Simulation summary

The reaction O-Ta(NMe2)4* + H → O-Ta(NMe2)3* + HNMe2 (ligand's removal by a hydrogen atom; following O-H* + Ta(NMe2)5 → O-Ta(NMe2)4* + HNMe2; the grafted Ta is bonded to one O of the surface) on SiO2(101) surface (α-cristobalite) bearing 4.9 OH/nm² as single silanols (1.63 nm² supercell) was studied in RPBE//r²SCAN+rVV10 (remark: not checked against measurements; an electron probably moves on adsorption; the surface has already gained unpaired spins), where its activation energy with respect to the adsorbed reactant equals 0.36 eV.